First-principles data

Q: What does LDA give for InCd2KTe2Se2 [Fmm2, orthorhombic] (remark: doubtful: it includes the strain energy of another functional's geometry)?
A: The formation energy referenced to the I-42m phases of KCd2InSe4 and KCd2InTe4 is -12.29 meV per atom.